Simulation summary

## MnPt4 (I4/m)
GGA-PBEsol results
remark: not the ground state
elastic constant C13: 203.8 GPa
elastic constant C33: 306.6 GPa
elastic constant C44: 100.8 GPa
largest spin moment on one atom: 3.711 μB
Poisson's ratio (Hill average): 0.353
longitudinal speed of sound in a polycrystal: 4.275 km/s

## Cd3PBrI2 (Pm)
r²SCAN results
shortest distance from Br to its first shell of neighbours: 2.801 Å
longest distance from Br to its first shell of neighbours: 2.861 Å

## Zr3SSeTe4 (P3m1), -2% biaxial strain in the (0001) plane
EV93 results
density of states within about 0.2 eV of the Fermi level: 0.246 states/eV per atom

## In2AlGaS4 (C2)
GGA-PBEsol results
volume: 25.8 Å³ per atom

## Y6Pd2LiAg3 (I4mm)
HSE results
formation energy: -0.51 eV per atom

## MnNiIrPt (Pmmm), on the lattice of VNiIrPt
r²SCAN results
remark: without LO-TO splitting
highest zone-center phonon frequency: 252 cm⁻¹

## TaSi2C3 (P3m1)
RPA@PBEsol results
remark: doubtful: it includes the strain energy of another functional's geometry
formation energy: -0.03 eV per atom

## NiAg3In2 (Pm), with the lattice vectors of AuAg3In2
r²SCAN results
mean distance to the nearest neighbour: 2.763 Å
mean distance from the Ni site to its 12 nearest neighbours: 2.930 Å

## Zr3NbPd2 (P4/mmm)
r²SCAN results
density of states within about 0.2 eV of the Fermi level: 1.093 states/eV per atom
Drude plasma energy (mean over directions): 4.681 eV
Drude plasma energy (in the basal plane): 4.862 eV
Drude plasma energy (along c): 4.296 eV
resistivity times mean free path, ρλ (mean over directions): 8.980 10⁻¹⁶ Ω m²
resistivity times mean free path, ρλ (in the basal plane): 8.087 10⁻¹⁶ Ω m²

## MoAg2Cu (I4/mmm)
GGA-PBEsol results
density of states within about 0.2 eV of the Fermi level: 1.029 states/eV per atom
mean Fermi velocity: 2.241 10⁵ m/s
shear modulus (Hill average): 51.20 GPa
Young's modulus (Hill average): 139.6 GPa
elastic constant C11: 196.2 GPa
elastic constant C12: 154.8 GPa

## ordered Cd0.625Hg0.375S (P3m1), biaxial ε_∥ = -2%, (0001) plane
HSE results
remark: without LO-TO splitting
highest zone-center phonon frequency: 303 cm⁻¹

## Sn4PbSi3 (R3m), with the lattice vectors of Sn4GeSi3
PET-OMat-S (machine-learned potential) results
remark: without LO-TO splitting
highest zone-center phonon frequency: 450 cm⁻¹

## NbPtCu4 (F-43m), under biaxial strain of +1.6% in the (110) plane, other dimensions fixed
HSE results
density of states within about 0.2 eV of the Fermi level: 0.430 states/eV per atom
energy relative to the unstrained cell: 8.639 meV/atom
mean in-plane stress, positive in tension: 6.379 GPa

## Zr6CuIn (Pm-3)
GGA-PBEsol results
volume: 20.5 Å³ per atom

## ordered Sc0.75In0.25N (Pmmm)
r²SCAN results
volume: 11.8 Å³ per atom

## Rb2AsOF5 (I4mm), biaxial ε_∥ = -1%, (110) plane
HSE06+BSE results
binding energy of the lowest direct exciton: 2.905 eV

## MgLa2HfO6 (R3)
MACE-MPA-0 (machine-learned potential) results
lowest optical phonon at the zone centre (negative if imaginary): 71.31 cm⁻¹

## CsCl-type LiPd (Pm-3m), biaxial ε_∥ = +3%, (111) plane
GGA-PBEsol results
remark: without LO-TO splitting
highest zone-center phonon frequency: 414 cm⁻¹

## Cs2Te (Fm-3m)
r²SCAN results
formation energy: -1.24 eV per atom
lab value: Cs2Te (Pnma): formation enthalpy -361.42 kJ/mol, or -1.2486 eV/atom (solution calorimetry)

## Pt3TeSSe4 (P3m1), biaxial ε_∥ = -1%, (0001) plane
r2SCAN+rVV10 results
density of states within about 0.2 eV of the Fermi level: 0.179 states/eV per atom

## Rb2NaLiZn2Se4 (C222)
GGA-PBEsol results
remark: doubtful
hole mass (harmonic mean over directions): 1.121 m_e

## Ba2AgP (R3m)
GGA-PBEsol results
hole mass (harmonic mean over directions): 0.904 m_e
shear modulus (Hill average): 11.81 GPa
Young's modulus (Hill average): 30.47 GPa
elastic constant C11: 40.01 GPa
elastic constant C12: 19.35 GPa

## Li2AgAuTiS4 (I222)
rev-vdW-DF2 results
volume: 20.4 Å³ per atom

## ordered AlAs0.25Sb0.75 (P3m1)
LDA results
lowest optical phonon at the zone centre (negative if imaginary): 42.67 cm⁻¹